First-principles data

r²SCAN gives NiSi [F$\bar{4}$3m] (external pressure of 12 GPa) an average DOS within approximately ±0.2 eV of the Fermi level of 0.425 states/eV per atom and an average Fermi velocity of 9.335 10⁵ m/s. GGA-PBEsol gives Y$_{2}$Re$_{4}$SiGeC$_{2}$ [Amm2] (biaxially strained by -3.6% in the (001) plane) (remark: doubtful: the average over energy may be far from the value at the Fermi level itself, and can even change the other way) an average DOS within approximately ±0.2 eV of the Fermi level of 0.560 states/eV per atom. GGA-PBEsol predicts that TaOTe [Pmn2$_{1}$] (in the unit cell of TaOSe) has an average DOS within approximately ±0.2 eV of the Fermi level of 0.569 states/eV per atom. LDA predicts that Cd$_{2}$Al [I4/mmm] (remark: doubtful) has an average DOS within approximately ±0.2 eV of the Fermi level of 0.361 states/eV per atom. GGA-PBEsol gives LaFeO$_{3}$ [R$\bar{3}$c] (external pressure of 3 GPa) (remark: doubtful) an average DOS within approximately ±0.2 eV of the Fermi level of 0.557 states/eV per atom. revTPSS gives NbPtNi$_{2}$Si$_{4}$ [Pm] an average DOS within approximately ±0.2 eV of the Fermi level of 0.411 states/eV per atom. GGA-PBEsol predicts that Hf$_{2}$CoPt$_{3}$Si$_{4}$ [C222] has an average DOS within approximately ±0.2 eV of the Fermi level of 0.534 states/eV per atom, an electron spin polarization in an energy window around E$_{F}$ of 11.81 % and a maximum site-projected spin moment of 0.656 Bohr magnetons. vdW-DF-cx predicts that fluorite-type PtGa2 [Fm-3m] (+0.8% biaxial strain in the (001) plane) has an average DOS within approximately ±0.2 eV of the Fermi level of 0.415 states/eV per atom, an average Fermi velocity of 9.965 10⁵ m/s, an energy difference ΔE with respect to the unstrained lattice of 0.280 meV/atom and a mean biaxial stress (tension positive) of 0.541 GPa.